First-principles data

HfNbWAl<sub>9</sub> (Fmm2, no. 42) | PBEsol (remark: without LO-TO splitting) | highest Γ-point phonon frequency: 382 1/cm